Ir4Ni3Ga (space group I4/mmm); MACE-MPA-0 (machine-learned potential); formation energy from the elements -0.04 eV atom⁻¹
Sc4ZrFe5 (space group P4/mmm, #123); hybrid DFT (HSE06) (remark: doubtful: it relaxed to a cell whose proportions differ from the given one's by over 8%); formation energy from the elements -0.03 eV atom⁻¹